Calculated properties

| Crystal | Symmetry | experiment | Theory | E_f [eV atom⁻¹] |
|---|---|---|---|---|
| trigonal Fe₃Al₄Ti₉N₁₆ | P3m1 | - | r2SCAN meta-GGA | -1.50 |
| monoclinic BaMgSn₂O₆ | C2/m | - | r2SCAN meta-GGA | -2.33 |
| orthorhombic ReOsB₄ | Amm2 | - | r2SCAN meta-GGA | -0.38 |
| trigonal CaSc₄B₄ON₂ | P3̄m1 | - | r2SCAN meta-GGA | -1.59 |
| Mg2Ni3Cd3 | P4/mmm | - | DFT (PBEsol) | -0.05 |
| cubic LiMg₆AlO₈ | Fm3̄m | - | r²SCAN+rVV10 | -3.02 |
| PbZrO3 | Pbam | - | r²SCANh | -2.72 |
| hexagonal SnTaS₂ | P6₃/mmc | - | r2SCAN meta-GGA | -0.94 |
| chalcopyrite CdSiAs2 | I-42d | formation enthalpy -74.5 kJ/mol | r2SCAN meta-GGA | -0.20 |
| monoclinic Cs₂CdGeTe₄ | C2/c | - | r²SCAN+rVV10 | -0.74 |
| CsCuGeSe3 | P2221 | - | HSE06 hybrid DFT | -0.61 |
| tetragonal Cu₂SiP₂ | I4̄2d | - | HSE06 hybrid DFT | -0.20 |
| tetragonal InTa₂O₄F₃ | P4mm | - | r2SCAN meta-GGA | -2.89 |
| orthorhombic Ir₅Si₃ | Pbam | - | r2SCAN meta-GGA | -0.53 |
| tetragonal Pb₈Bi | I4/mmm | - | r2SCAN meta-GGA | 0.01 |
| tetragonal MgAl₇O | P4/nmm | - | r2SCAN meta-GGA | -0.55 |
| orthorhombic Tl₂Ni₂O₇ | Imma | - | r²SCAN+U | -0.75 |
| hexagonal Zr₄B₆S | P6̄m2 | - | r2SCAN meta-GGA | -1.18 |
| triclinic KMo₂O₄ | P1̄ | - | HSE06 hybrid DFT | -1.91 |
| cubic Nb₃Au | Pm3̄n | - | r2SCAN meta-GGA | -0.13 |
| In3GaSeS3 | Pm | - | r²SCAN+rVV10 | -0.67 |
| BaCaMgTe3 | R3m | - | r2SCAN meta-GGA | -1.59 |
| trigonal Y₃SnSe₂ | P3̄m1 | - | r2SCAN meta-GGA | -1.62 |
| orthorhombic LiBaN₂ | Amm2 | - | r2SCAN meta-GGA | -0.40 |